First-principles data

crystal	case	theory	remark	calculated band gap (counting any defect levels) [eV]
orthorhombic Pca2_1 Hf₀.₅Zr₀.₅O₂ with Y and Ti on 6.25% and 3.12% of the cation sites and compensating V_O on 1.56% of the O sites	fully relaxed, single Zr₁₅Hf₁₄Y₂TiO₆₃ SQS	LDA	not checked against measurements	2.75